[r2SCAN+rVV10] TcKF₄ (P2₁/c): mass density = 3.67 g/cm3, decomposition energy ΔE_d (compound minus competing phases) = 124 meV atom⁻¹, crystal binding energy relative to isolated atoms = 4.40 eV per atom
[r2SCAN+U] WMnLiCl₆ (C2): mass density = 3.59 g/cm3, decomposition energy ΔE_d (compound minus competing phases) = -9 meV atom⁻¹
[r2SCAN+U+rVV10] W₂HI₂Br₃ (Ama2): mass density = 5.68 g/cm3, decomposition energy ΔE_d (compound minus competing phases) = 97 meV atom⁻¹
[GGA-PBE] Sc2B3C5 (Pmc21): mass density = 3.34 g/cm3, crystal binding energy relative to isolated atoms = 7.05 eV per atom, DOS at E_F = 0.21 per eV per atom
[GGA-PBE] Ruddlesden-Popper Zn₂K₃F₇: mass density = 3.44 g/cm3, decomposition energy ΔE_d (compound minus competing phases) = -1 meV atom⁻¹, crystal binding energy relative to isolated atoms = 3.66 eV per atom
[r2SCAN+rVV10] BiSrO₂Cl (Cmcm): mass density = 6.19 g/cm3, decomposition energy ΔE_d (compound minus competing phases) = -56 meV atom⁻¹, crystal binding energy relative to isolated atoms = 4.60 eV per atom
[r2SCAN meta-GGA] NaNO₂ (P4̄2₁m): mass density = 1.90 g/cm3, decomposition energy ΔE_d (compound minus competing phases) = 77 meV atom⁻¹, crystal binding energy relative to isolated atoms = 3.77 eV per atom; vs measured: NaNO2 (β, Imm2): density 2.168 g/cm³ (298 K)
[r2SCAN meta-GGA] VI₂ (Pnnm): mass density = 5.30 g/cm3, decomposition energy ΔE_d (compound minus competing phases) = 94 meV atom⁻¹, crystal binding energy relative to isolated atoms = 3.17 eV per atom; vs measured: VI2 (P-3m1): density 5 g/cm³ (273 K), cohesive energy 3.4 eV per atom (heats of formation)
[r2SCAN+rVV10] NaC₉ (Cmmm): mass density = 2.05 g/cm3, decomposition energy ΔE_d (compound minus competing phases) = 16 meV atom⁻¹, crystal binding energy relative to isolated atoms = 7.04 eV per atom, DOS at E_F = 0.19 per eV per atom
[GGA-PBE] HfCs₂Te₃ (C2/c): mass density = 4.91 g/cm3, decomposition energy ΔE_d (compound minus competing phases) = -105 meV atom⁻¹, crystal binding energy relative to isolated atoms = 3.55 eV per atom
[r2SCAN meta-GGA] GaPtLa (P6̄2m): mass density = 10.30 g/cm3, crystal binding energy relative to isolated atoms = 5.26 eV per atom, DOS at E_F = 0.64 per eV per atom
[r2SCAN meta-GGA] V₃LiN₄ (Pnnm): mass density = 5.42 g/cm3, decomposition energy ΔE_d (compound minus competing phases) = -11 meV atom⁻¹, crystal binding energy relative to isolated atoms = 5.54 eV per atom, DOS at E_F = 0.20 per eV per atom